Calculated properties

Q: What does r2SCAN on HSE06 geometries give for the Zn-Zr pair (Zn_Al–Zr_Al) in AlN (charge +1, spin 1/2, about Cs symmetry, nucleus: Zn with 4 N at 1.96 to 2.18 Å, part of the defect, 2.18 Å from the atom with the most spin)?
A: The quadrupole coupling constant of ⁶⁷Zn is 46.8 MHz and the spin density integrated over the atom's Voronoi cell is 0.057 electrons.

Task: estimate the HSE06 result for S on O's site next to S on O's site in wurtzite ZnO (P63mc) (charge +1, spin 1/2, about Cs symmetry, nucleus: Zn with 3 O at 1.93 to 1.94 Å and 1 S at 2.34 Å, 2.34 Å from the atom with the most spin, mean of 2 alike) (remark: this charge is never the stable one).
Answer: quadrupole coupling constant of ⁶⁷Zn 28.1 MHz, ηQ 0.11, spin density integrated over the atom's Voronoi cell 0.039 electrons, s-orbital spin population in the atom's PAW sphere -0.001 electrons, p-orbital spin population in the atom's PAW sphere 0.012 electrons and integrated d spin density inside the atomic PAW sphere 0.018 electrons